First-principles data

AuCuIn$_4$ [I422], (100) surface, 13.6 Å thin film by vdW-DF-cx (remark: doubtful: it includes the strain energy of another functional's geometry) -> surface energy σ 0.88 J/m^2
LiGaSe$_2$ [R3m], (11$\bar{2}$0) surface, 4.1 Å thin film by GGA-PBE -> surface energy σ 0.17 J/m^2
PdPtTe$_2$ [R3m], (11$\bar{2}$0) surface, 4.0 Å thin film by PET-MAD-S 1.6 (machine-learned potential) -> surface energy σ 0.57 J/m^2
TiNbO$_4$ [I$\bar{4}$m2], (100) surface, 5.9 Å thin film by PET-OMat-S (machine-learned potential) -> surface energy σ 0.61 J/m^2
CoNiSi [Pmn21], (100) surface, 7.4 Å film by PET-OMat-S (machine-learned potential) -> surface energy σ 2.24 J/m^2
MgZr$_2$O$_5$ [Cmcm], (001) surface, 5.2 Å thin film by rigid-ion Morse (force field) -> surface energy σ 2.56 J/m^2
TiNbGe$_4$ [F222], (110) surface, 8.6 Å thin film by PW91 (remark: doubtful: it includes the strain energy of another functional's geometry) -> surface energy σ 1.65 J/m^2
HfO2 [Pbca], (001) surface, 10.2 Å film by GGA-PBEsol (remark: doubtful: it includes the strain energy of another functional's geometry) -> surface energy σ 1.78 J/m^2
PbSiC$_2$ [P3m1], (11$\bar{2}$0) surface, 6.8 Å thin film by PBE+D3(BJ) (remark: doubtful: it includes the strain energy of another functional's geometry) -> surface energy σ 1.26 J/m^2
ordered Hf$_{0.5}$Ti$_{0.5}$O$_2$ [P2$_1$/c], (010) surface, 9.5 Å thin film by LDA (remark: doubtful: it includes the strain energy of another functional's geometry) -> surface energy σ 1.25 J/m^2
C40 TaSi2 [P6222], (0001) surface, 11.0 Å film by GGA-PBEsol (remark: doubtful: it includes the strain energy of another functional's geometry) -> surface energy σ 2.65 J/m^2
HfSnO4 [Cmmm], (100) surface, 13.7 Å film by GGA-PBE -> surface energy σ 0.88 J/m^2
hcp Cd, (10$\bar{1}$0) surface, 10.2 Å thin film by GGA-PBEsol (remark: doubtful) -> surface energy σ 0.55 J/m^2 [experimental value: Cd (phase not stated): mean surface energy = 0.675 J/m² (563 to 573 K)]
Zr2TaC2N [I4/mmm], (001) surface, 13.7 Å film by PET-MAD-S 1.6 (machine-learned potential) -> surface energy σ 1.87 J/m^2
rock-salt SnAs [Fm-3m], (001) surface, 8.6 Å film by GGA-PBEsol -> surface energy σ 0.48 J/m^2
Cd$_2$ZnS$_2$Se [Imm2], (100) surface, 8.1 Å thin film by MACE-MPA-0 (machine-learned potential) -> surface energy σ 0.31 J/m^2